- Ga3AlN4 in P3m1, +1.2% biaxial strain in the (0001) plane: DFT (r2SCAN) strain along the (0001) plane normal -0.575 %